Calculated properties

Calculations on strontium iodide (SrI2) (Fm-3m, No. 225) with PBE yield a D_calc of 4.32 g/cm^3 and a cohesion energy of 3.08 eV/atom. In experiments on SrI2 (Pbca), the density is 4.55 g/cm³ and the cohesive energy is 3.23 eV per atom (heats of formation). Calculations on Ba3Ge7S17 (P1, No. 1) with HSEsol yield a calculated direct gap Eg^dir of 2.61 eV, a D_calc of 3.64 g/cm^3 and an energy relative to competing phases of 57 meV atom⁻¹. With r2SCAN, we obtain for rubidium nickel tribromide (RbNiBr3) (Pm-3m, No. 221) a maximum on-site magnetic moment of 1.46 Bohr magnetons, a μ0M of 0.00 T and a min(E_non-FM) − EFM of -238 meV per magnetic atom. Calculations on PbSnO2 (Pmma, No. 51) with DD-r2SCANH with spin-orbit coupling yield a lowest direct band-to-band transition energy minus band gap in DD-r2SCANH of 0.00 eV.